Simulation summary

## deprotonation of aqueous [Sn(OH)(H₂O)₅]³⁺ to give [Sn(OH)₂(H₂O)₄]²⁺ and H⁺
LC-ωPBE-D3(BJ)/SMD//B3LYP-D4 with no outer waters and a literature proton hydration energy results
remark: the same calculation in ωB97M-V/SMD missed its lab check; the method's mean absolute error on like measurements is 4.1 log units
−log₁₀ Ka (T = 25 °C): -11.9